DFT results

rVV10 predicts that Se on the S site (site 4 of 5) in trigonal ZrMo3S5Te3 in P3m1 (substitution level 1/20) has a density of states within about 0.4 eV of the Fermi level of 0.302 states/eV per atom, a spin polarisation near the Fermi level of 7.25 %, a net spin moment of the cell of 1.456 μB and a largest spin moment on one atom of 0.159 μB. rev-vdW-DF2 gives a sheet of 2H-WTe2 in P63/mmc (2 layers) an electron affinity of 3.85 eV.